Computed values

tantalum zinc carbide (Ta2ZnC) (R-3m, No. 166), at the lattice parameters of Mo2ZnC by PBEsol → elastic constant C13 180.6 GPa, elastic constant C33 384.9 GPa, elastic constant C44 143.5 GPa, Poisson's ratio νH in the Hill approximation 0.308, longitudinal wave velocity of the polycrystalline aggregate 5.537 km s⁻¹, speed of sound (shear waves, polycrystal) 2.919 km s⁻¹